According to rev-vdW-DF2, the band of the symmetric C-H stretch of CH3 bonded to O (2 modes per cell) at the reacting site after the step O-Hf(OMe)3* + H2O → O-Hf(OH)(OMe)2* + MeOH (earlier: Hf(OMe)4 monomer binds at O-H and loses OMe as MeOH) on α-cristobalite SiO2(101) slab bearing 4.9 single silanols (≡Si-OH) per square nanometer of surface (A_cell = 1.6 nm²) (remark: such values missed their lab check in r2SCAN+rVV10; the product may have lower forms) has an intensity-weighted mean harmonic frequency of 2908 1/cm.